[PBEsol] MgAg2SnS4 (I-42m): conduction-band effective mass = 0.11 m_e
[OFR2] trigonal Ta2PbBa3O9 (P-3m1, trigonal): conduction-band effective mass = 1.42 m_e
[HSE06] tetragonal YGe2NbO8 (I-4, tetragonal): conduction-band effective mass = 2.39 m_e
[N12] tetragonal TaNaKRbSe4 (I-4, tetragonal): conduction-band effective mass = 1.16 m_e
[MS0] trigonal MnLaAsO6 (P312, trigonal): conduction-band effective mass = 1.15 m_e
[rSCAN] trigonal MgBa2O3 (P-3m1, trigonal): conduction-band effective mass = 0.57 m_e
[PBEsol] rhombohedral CdCaBr2 (R-3m, rhombohedral): conduction-band effective mass = 0.39 m_e
[r2SCAN-L] rhombohedral LaLiTe2 (R-3m, rhombohedral): conduction-band effective mass = 0.48 m_e
[PBEsol] Li2Na2HfTe4 (C222) (remark: doubtful): conduction-band effective mass = 1.31 m_e
[AM05] rhombohedral ordered PbMgS1.5Se0.5 (R-3m, rhombohedral): conduction-band effective mass = 0.34 m_e
[LDA] orthorhombic SrPbBa2O4 (Cmmm, orthorhombic): conduction-band effective mass = 0.57 m_e
[MGGAC] orthorhombic AuKS2 (Pmmm, orthorhombic): conduction-band effective mass = 0.39 m_e
[r2SCAN] monoclinic In3Na3Se2S4 (C2/m, monoclinic) (remark: doubtful): conduction-band effective mass = 0.19 m_e
[WC] trigonal PtRbO6I (P312, trigonal): conduction-band effective mass = 1.77 m_e
[r2SCAN] cubic MoLiNa2F6 (Fm-3m, cubic): conduction-band effective mass = 0.59 m_e
[r2SCAN+D3(BJ)-ATM] Ca2LaNbO6 (C2/m): conduction-band effective mass = 0.93 m_e
[WC] cubic RuCa2H6 (Fm-3m, cubic): conduction-band effective mass = 0.67 m_e
[PBEsol] monoclinic Bi3Pd2Fe2Zr4Sb (C2, monoclinic): conduction-band effective mass = 0.90 m_e
[rVV10] In2Br5Cl (P1): conduction-band effective mass = 0.32 m_e
[r2SCAN] monoclinic ordered Fr2KI2.5Br0.5 (C2/m, monoclinic): conduction-band effective mass = 0.34 m_e
[r2SCAN] orthorhombic ordered Zn0.2Cd0.8Se0.2Te0.8 (Imm2, orthorhombic): conduction-band effective mass = 0.09 m_e
[PBEsol] Zn2HgS3 (I212121) (remark: doubtful: the gap is so narrow that the bands may be inverted): conduction-band effective mass = 0.10 m_e
[WC+SOC] trigonal AlNaS2 (P-3m1, trigonal): conduction-band effective mass = 0.46 m_e
[PBEsol] hexagonal ordered LiBaP0.5As0.5 (P-6m2, hexagonal) (remark: doubtful): conduction-band effective mass = 0.38 m_e
[rVV10] monoclinic ordered Sn0.25Ge0.75Se0.75Te0.25 (Pm, monoclinic) (remark: doubtful): conduction-band effective mass = 0.24 m_e
[mTASK] tetragonal tristrontium aluminate (I4/mmm, tetragonal) (remark: doubtful): conduction-band effective mass = 1.15 m_e
[r2SCAN] rhombohedral ordered Sc0.5In0.25Ga0.25N (R-3m, rhombohedral): conduction-band effective mass = 0.62 m_e
[HSE06] Pb5Se4Te (R3m): conduction-band effective mass = 0.39 m_e
[HSE06] triclinic InPOTeSe2 (P1, triclinic) (remark: doubtful): conduction-band effective mass = 0.35 m_e
[r2SCAN] monoclinic ordered SrSi0.5Ge0.5O3 (P21, monoclinic): conduction-band effective mass = 0.44 m_e
[MS0] monoclinic CdBeGeS2O2 (C2, monoclinic): conduction-band effective mass = 0.26 m_e
[rVV10] orthorhombic ordered LuScS2Br0.5Cl1.5 (Fmm2, orthorhombic): conduction-band effective mass = 1.60 m_e